Computed values

Formula; Space group; Case; Method; Remark; Result
P-doped silica glass (PSG, atomic P/Si = 1/8, Si32P4O74 supercell); -; one CH4 molecule, at rest in the lowest-energy site of one cell, centered 3.27 Å from the nearest atom of the pristine glass, shortest contact H–O 2.67 Å; r2SCAN+rVV10; the glass is a bond-switching model; "harmonic vibrational frequency of the guest's 7th highest mode with the glass atoms frozen 1320 cm-1; harmonic vibrational frequency of the guest's 8th highest mode with the glass atoms frozen 1310 cm-1; harmonic vibrational frequency of the guest's 9th highest mode with the glass atoms frozen 1300 cm-1; harmonic vibrational frequency of the guest's 10th highest mode with the glass atoms frozen 210 cm-1; harmonic vibrational frequency of the guest's 11th highest mode with the glass atoms frozen 200 cm-1; harmonic vibrational frequency of the guest's 12th highest mode with the glass atoms frozen 140 cm-1"
gaseous SiH2(iPr); -; name: dihydrido(isopropyl)silicon; ωB97X-D3(BJ); -; "Si–H distance (center to ligand) 1.494 angstrom; Si–C distance (center to ligand) 1.886 angstrom; carbon–silicon–hydrogen angle 111 deg; H–Si–H valence angle 109 deg"
freestanding (100)-oriented ZrO2 thin film 6 cation layers thick, cut from the ferroelectric orthorhombic Pca2_1 phase; -; bare slab, polar direction along c; one-shot HSE06 on r2SCAN+rVV10 orbitals and geometries; "this method missed its lab check; the k-mesh can miss a band edge"; bulk-referenced ionization potential (average of the two surfaces) 8.53 eV
polar orthorhombic (Pca21) HfO2 with V on 6.25% of the cation sites and N on 3.12% of the anion sites; -; stress-free, one quasi-random Hf30V2O62N2 cell, uniform polarization reversal with the polar and spacer layers swapping roles; LDA; "the same calculation in r2SCAN+rVV10 missed its lab check; real films switch at far lower fields"; "ideal coercive field from the steepest point of the switching energy profile, forward 16.1 MV/cm; E_c (intrinsic, max. path slope, backward) 15.1 MV/cm"
gas-phase dissociation ScCl3(NHMe2)⁺ (in loosely held pieces) → ScCl3 + HNMe2⁺; -; -; ωB97M-V//ωB97X-D3(BJ); not checked against measurements; 0 K dissociation energy 0.48 eV
4H-SiC; P63mc; In on Si's site, on the hexagonal site of Si, net spin 1 μB at charge 0 and 0 μB at charge -1; HISS; -; "total mass-weighted distortion ΔQ (0/-1) 0.91 amu^½ Å; maximum atomic displacement between charge states 0 and -1 0.07 angstrom"
alpha-quartz SiO2; P3221; interstitial Na, charge 0, spin 1/2, about C1 symmetry, nucleus: Si with 4 O at 1.69 to 1.76 Å, with the most spin; HSE06; "this charge is never the stable one; the isotropic part lacks core polarization"; "²⁹Si HFC A_xx (principal value of smallest magnitude) -1102 MHz; ²⁹Si principal hyperfine coupling constant (intermediate in magnitude) -1112 MHz; ²⁹Si A-tensor eigenvalue of greatest magnitude -1235 MHz"
HF adsorbed on Ge(111), with one Cl on each top Ge atom; -; coverage 0.80 per nm², intact; r2SCAN+rVV10; not checked against measurements; energy of adsorption, negative when adsorption is favorable -0.17 eV
gas-phase dissociation AlEt2Cl → AlEt2 + Cl; -; -; ωB97M-V//ωB97X-D3(BJ); not checked against measurements; BDE at 0 K 5.37 eV
CH3C(CH2)(CH3)N adsorbed on Si-terminated tetragonal MoSi2(112); -; -; rev-vdW-DF2; the surface itself rearranges; "net charge of the adsorbed species by Bader analysis -1.97 e; work-function difference between the surface with and without the adsorbate, one adsorbate per 1.24 nm² -0.56 eV; upper end of the adsorbate's harmonic vibrational spectrum 3013 cm-1"
clean CoSi2(111) surface with Si–Co–Si trilayer termination; -; "surface Co atom (bonded to 7 Si, and to C of the adsorbate; 0.3 Å below the adsorbate-free surface's top heavy atom) beside reacted Co(CO)3(NO) (split into C2CoNO3 (on Co and Si) and CO (on Co)), adsorbed at a surface density of 0.91 × 10¹⁴ per cm²"; r2SCAN on r2SCAN+rVV10 geometries; other products may be lower; "Bader atomic charge q(Co) in the electronic ground state -0.63 e; atoms-in-molecules (AIM) charge on Co with the core vacancy present and its charge counted -0.45 e"
Li-Sc co-doped wurtzite ZnO with 25% Li and 25% Sc on the cation sites; -; fully relaxed, single Zn24Li12Sc12O48 SQS; r2SCAN+rVV10; -; "average Bader charge of Zn 1.28 e; average Bader charge of Li 0.89 e; average Bader charge of Sc 2.03 e; average Bader charge of O -1.37 e"
SiH2Cl2 on hydroxylated w-ZnO(0001) with 5.6 bridge-bonded OH per nm²; -; coverage 0.92 per nm², reacted: split into SiH2Cl (on O) and Cl (on Zn), 1 Si-Cl bond opened; r2SCAN+rVV10; "not checked against measurements; the slab has an unscreened polarization field; other products may be lower"; reactive adsorption energy E_ads vs. gas-phase adsorbate (more negative = stronger binding) -3.22 eV
aqueous oxidation of the Si-Si bond of Si(OSiH3)(SiH3)2-SiH3 (a cluster model of silicon under its native oxide) by peracetic acid; -; stepwise oxidation mechanism, 3 additional explicit waters, etchant concentration 1 mol/L; r2SCAN-D4/SMD//B3LYP-D4; "this method missed its lab check; in ωB97M-V/SMD it lies below a neighboring minimum, so is no barrier from that side"; relative Gibbs free energy of TS1 (Si-O bond forming and 2 H transfers, 25 °C, separated reactants set to zero) 60.9 kJ mol⁻¹
fourth intermediate in the aqueous cleavage of the Si-O bond of SiF3-OGe(OH)3 (a cluster model of SiGe's oxide) by water (helped by H3PO4); -; "3 further explicit waters, etchant at 1 mol/L, associative path; at this point: adduct"; ωB97M-V/SMD//B3LYP-D4; -; "WBI of the Si–O bond to the leaving group 0.68; IAO charge on the central Si atom 2.01 e; IAO charge on the leaving O -0.97 e"
SiHN(CH3)2(a) → SiN(CH3)2(a) + H(a) on the Si-terminated (111) face of NiSi2; -; -; optB88-vdW//rev-vdW-DF2; not checked against measurements; reaction energy E_rxn, non-interacting separate adsorbates -0.16 eV
HfF4(100); -; ligand transfer F* + SiHCl(CH3)2 → Cl* + SiHF(CH3)2, which hands Cl to a top Hf atom (originally bonded to 6 F), 1.52 nm² cell; RPBE//r2SCAN+rVV10; not checked against measurements; "reactant adsorption energy before reaction (negative means binding) 0.24 eV; ΔE (separated reactants → separated products) 0.03 eV; reaction energy from the separated reactants to the adsorbed products, before desorption 0.31 eV; reaction energy of the product desorption step -0.29 eV"
reaction Rh(acac)(CO)2* → Rh(acac)(CO)* + CO* on Si-terminated MnP-type RhSi(011) (axes b < a < c); -; acac: acetylacetonate; r2SCAN+rVV10//rev-vdW-DF2; "the same calculation in rev-vdW-DF2 missed its lab check; a lower path, on which other bonds change too, may exist"; "forward barrier E_a,fwd, referenced to the adsorbed reactant 1.01 eV; transition-state level on the energy profile, with the gas-phase reactant as zero -2.28 eV"
H transfer from NH3* to iPr-amd* to form HiPr-amd* and NH2* on Cu(111); -; HiPr-amd: N,N'-diisopropylacetamidine, iPr-amd: N,N'-diisopropylacetamidinate; rev-vdW-DF2; this method missed its lab check; E_a relative to separately adsorbed reactants 0.81 eV
amorphous Ta2O5 with 4.7 OH per nm²; -; reaction O-H* + MoO2(acac)2 → O-MoO2(acac)* + Hacac (MoO2(acac)2 = bis(acetylacetonato)dioxomolybdenum), 1.27 nm² cell, gas at 10 Pa; transition-state theory on r2SCAN+rVV10; "this method missed its lab check on sticking probabilities; a higher saddle may lie on the way; a lower path may exist; one patch of a glass that a learned potential made; the slab has a lower form"; "Arrhenius activation energy of the reaction from the adsorbed state at 250 °C 0.15 eV; log10 of the forward prefactor in s⁻¹ at 250 °C, with the adsorbed state as the initial state 12.7; log10 of the forward rate constant from the adsorbed state (s⁻¹) at 250 °C 11.3; log k_b (base 10, backward reaction, s⁻¹) at 250 °C 9.4; log10 of the reactive sticking probability at 250 °C 0.0"
Se_S in free-standing monolayer 1T-SnS2; -; -; HSE06; "one charge is never the lowest in HSE06 (negative U); a charge is only barely stable; such values missed their lab check"; "(+2/+1) double donor level above the valence band 0.45 eV; (+2/+1) double donor level below the conduction band 2.08 eV; (+2/+1) charge transition level relative to the vacuum level -7.00 eV"
gas-phase dissociation Ti(C5Me5)(OMe)⁻ → Ti(OMe) + C5Me5⁻; -; -; ωB97M-V//ωB97X-D3(BJ); "not checked against measurements; a ground state's spin is unsure; more diffuse functions might bind the anion more"; 0 K dissociation energy 3.19 eV
hexafluoroacetylacetone (enol) adsorbed on β-Si3N4(0001) with 6.0 NH2 and 6.0 NH per nm²; -; non-dissociative adsorption, θ = 0.67 nm⁻²; RPBE-D3//r2SCAN+rVV10; "not checked against measurements; at best metastable, as a reacted form is lower in r2SCAN+rVV10"; energy of adsorption, negative when adsorption is favorable -0.29 eV
interstitial H at the Σ7 (321)[-111] symmetric tilt grain boundary in CsCl-type RuAl; -; one solute atom per 1.00 nm²; r²SCAN; not checked against measurements; interstitial segregation energy from bulk RuAl at the lowest-energy segregation site (negative if exothermic) -0.45 eV
Hf(NEt2)4 adsorbed on bare β-Mo2N(001); -; coverage 0.69 per nm², intact; vdW-DF2; the surface is metastable, as it has a lower form; shortest Hf_ads–N_surf bond distance 2.31 angstrom
aqueous species W(OH)5(H2O)⁻; -; octahedral triplet, two unpaired electrons; B3LYP-D4/C-PCM with 12 explicit outer waters; -; "average W–O distance to the hydroxo ligands 2.038 angstrom; average W–OH₂ bond length 2.258 angstrom; average hydrogen-bond number ⟨N_HB⟩ (donor: solute, acceptor: outer waters) 6; average number of HBs accepted from the outer solvating waters 8"
interstitial O near the interface of amorphous HfO2 on amorphous In3GaZn2O8; -; 1.8 Å into the amorphous In3GaZn2O8 from interface 1, bonded to 1 Hf + 1 O at charge +2, bonded to 1 Hf + 2 Zn at charge -2; HSE06; "one site in one model; the glass itself may hold the carrier; its depth differs with its charge; this method missed its lab check; includes rebonding"; mass-weighted distortion ΔQ (0/-2) 14.5 amu^½ Å
two-atom system of uncharged Cd and Xe in free space; -; spin-polarized (unrestricted), lowest state found; scalar-relativistic PBE0; unlike r2SCAN's; twice the total spin projection (2S_z) at 0.6 Å 4
WN; Pm-3m; dissolved Si, rich limits set by the pure elements or spontaneous vacancies, ignoring other compounds; r²SCAN; "not checked against measurements; this route is in doubt"; "equilibrium interstitial diffusion activation energy Q in the W-rich limit, measured from its lowest-energy site 7.11 eV; equilibrium interstitial diffusion activation energy Q in the N-rich limit, measured from its lowest-energy site 7.11 eV"
zinc-blende GeSi; F-43m; Hf on Si's site, ordered model, neutral, 1e20 defects/cm³; r2SCAN + T-matrix and Boltzmann transport; "this method missed its lab check; the real, disordered material conducts heat much less well"; "⟨τ_ph-def⁻¹⟩ at 0.5 THz (mass difference only) 0.044 ns⁻¹; ⟨τ_ph-def⁻¹⟩ at 1 THz (mass difference only) 0.96 ns⁻¹; ⟨τ_ph-def⁻¹⟩ at 1.5 THz (mass difference only) 9.6 ns⁻¹; ⟨τ_ph-def⁻¹⟩ at 2 THz (mass difference only) 120 ns⁻¹; ⟨τ_ph-def⁻¹⟩ at 3 THz (mass difference only) 56 ns⁻¹; ⟨τ_ph-def⁻¹⟩ at 4 THz (mass difference only) 36 ns⁻¹"
gaseous InMeCl; -; name: chloro(methyl)indium; ωB97M-V//ωB97X-D3(BJ); -; "In 5s contribution to the orbital occupied by the extra electron at the optimized anion geometry 33 %; In 5p contribution to the orbital occupied by the extra electron at the optimized anion geometry 25 %; C 2p contribution to the orbital occupied by the extra electron at the optimized anion geometry 24 %; Cl 3p contribution to the orbital occupied by the extra electron at the optimized anion geometry 6 %; fraction of the excess-electron orbital not spanned by the occupied free-atom shells at the anion equilibrium geometry 5 %; rms radius of the anion orbital holding the extra electron after geometry relaxation 2.2 angstrom"
the reactant complex of the gas-phase protolysis NiCl2 + CH3OH → Ni(CH3O)Cl + HCl; -; triplet; PBE0-D3(BJ)//ωB97X-D3(BJ); not checked against measurements; ΔH(298 K) relative to separated reactants -90.4 kJ mol⁻¹